Calculated properties

Task: estimate the r2SCAN+rVV10 result for one Bi atom on free-standing monolayer 1H-WS2 with two neighbouring S vacancies in the upper face (where it lands from below) (remark: this method missed its lab check).
Answer: out-of-plane position relative to the sheet centre plane -4.71 angstrom